r2SCAN+rVV10 gives Nb2MoWO10 [P-4m2] (remark: doubtful: it includes the strain energy of another functional's geometry) a mixing enthalpy with respect to P4/nmm NbMoO5 and P4/nmm NbWO5 of -1.383 meV per atom.